First-principles data

Compound  Space group  Method  Result
Ba3Sr2Ta4O15  P-3m1  r²SCAN  mass per unit volume 7.72 g/cm^3; cohesive energy per atom 6.80 eV per atom
RhTi7  Immm  r²SCAN  mass per unit volume 5.50 g/cm^3; formation energy ΔEcp relative to the most competing phases 48 meV per atom; cohesive energy per atom 4.98 eV per atom; total DOS at the Fermi energy 1.07 per eV per atom
Cs6PdSn2  R-3m  r²SCAN  mass per unit volume 4.27 g/cm^3; cohesive energy per atom 1.77 eV per atom; total DOS at the Fermi energy 0.227 per eV per atom
Ag8CrS8Sn3Te4  Fmm2  r2SCAN+rVV10  mass per unit volume 5.43 g/cm^3; formation energy ΔEcp relative to the most competing phases 131 meV per atom; cohesive energy per atom 3.32 eV per atom
CuSb8Te7U8  I4mm  r2SCAN+rVV10  mass per unit volume 9.30 g/cm^3; formation energy ΔEcp relative to the most competing phases 104 meV per atom; cohesive energy per atom 4.60 eV per atom; total DOS at the Fermi energy 0.47 per eV per atom
Al2S4Sr  Cccm  r²SCAN  mass per unit volume 2.70 g/cm^3; formation energy ΔEcp relative to the most competing phases 9 meV per atom; cohesive energy per atom 4.66 eV per atom
B6Ba6O18SrZr  R-3  r²SCAN  mass per unit volume 4.81 g/cm^3; formation energy ΔEcp relative to the most competing phases -7 meV per atom; cohesive energy per atom 6.48 eV per atom
Cs7RbMg4(SeO4)8·24H2O  P1  r²SCAN  mass per unit volume 2.93 g/cm^3; formation energy ΔEcp relative to the most competing phases 0 meV per atom; cohesive energy per atom 3.73 eV per atom